Calculated properties

crystal  symmetry  functional  reflectivity (450 nm) [%]  reflectivity (550 nm) [%]  reflectivity (633 nm) [%]  reflectivity (650 nm) [%]
AuAg4Pd5  P4/mmm, tetragonal  r2SCAN  49  55  59  60
SnIn3Zn4Sr2  P-4m2, tetragonal  r2SCAN  56  56  59  58